First-principles data

Rh (space group No. 225), Mg substituting for Rh at an intrinsic stacking fault (ISF) on (111) by r²SCAN → QTAIM charge of Mg in the site adjacent to the fault plane 1.62 e, distance between magnesium and its closest atom, for Mg on the site nearest the fault plane 2.7 Å, Bader charge of Mg far from the fault 1.61 e, shortest interatomic distance to Mg at a site far from the fault 2.697 Å, relaxation volume Ω_rel in the bulk-like region distant from the fault 1.6 Å³
MgO(100) (clean surface), surface Mg atom (bonded to 5 O, and to F of the adsorbate; level with the adsorbate-free surface's top heavy atom; one of 4 alike) beside intact adsorbed SiF4, adsorbed at an areal density of 0.71/nm² by r²SCAN on r²SCAN+rVV10 geometries → ground-state QTAIM charge of Mg 1.68 e, final-state partial charge on Mg from Bader analysis, including the charge of the core hole 2.29 e